First-principles data

According to PBEsol+DMFT, the (100) facet of Rh6CoPt2 (C2/m, monoclinic) (5.4 Å thin film) has a largest lasting magnetic moment of any d shell in the paramagnetic regime of 1.356 Bohr magnetons, a maximum equal-time d-shell moment of 1.857 Bohr magnetons and a quasiparticle mass enhancement factor m*/mb of 1.644.

At the r2SCAN+rVV10 level, a sheet of silver(II) triflate (P-1, triclinic) (2 monolayers) shows an energy of cleavage of 0.16 J/m^2.